Calculated properties

crystal  system  theory  remark  initial-state part of the V 2p shift (relative to vanadium (V, which isn't a vacancy) on Si's site at charge +1) [eV]
4H-silicon carbide  silicon-on-carbon antisite paired with vanadium substituting for silicon, 4H polytype, charge +1, on the C site with 4 Si at 1.89 Å and the Si site with 4 C at 1.88 to 1.89 Å, atom: V with 4 C at 1.91 to 2.37 Å and 4 Si at 2.29 to 2.63 Å, part of the defect  r2SCAN ΔSCF  such values missed their lab check, which had only other elements  -0.77